B3LYP-D4/C-PCM with no outer waters predicts that the [Hf(C2H3O2)(OH)3(H2O)2] species in an aqueous medium (distorted octahedral, singlet, ligand bound by 1 carboxyl O; ligand, in any protonation state: acetate) has a bond length from Hf to the ligand's carboxyl O of 2.156 Å, a shortest bond length from Hf to hydroxide of 2.003 Å, a longest bond length from Hf to hydroxide of 2.012 Å, a shortest bond length from Hf to water of 2.292 Å and a longest bond length from Hf to water of 2.351 Å.